First-principles data

Within DFT (r2SCAN), an yttrium-on-aluminum substitution (YAl) in AlN (aluminum nitride) (defect charge of 0) (remark: such values missed their lab check, which had only other elements) is found to have an initial-state E_B(defective) − E_B(pristine) for Al 2p, averaged over 3 atoms 3.1 Å from the defect center of -0.04 eV, an initial-state ΔE_B(Al 2p) w.r.t. perfect crystal (avg. of 6 atoms at r = 3.2 Å from defect center, lower-valued of 2 site types at this r) of -0.09 eV, an Al 2p BE shift vs. defect-free bulk in the initial-state approximation (single atom 3.2 Å from the defect centre, higher-valued of 2 environments at this distance) of -0.02 eV and an initial-state chemical shift of the aluminum 2p binding energy for one atom 4.9 Å from the centre of the defect, referenced to the perfect lattice of 0.27 eV.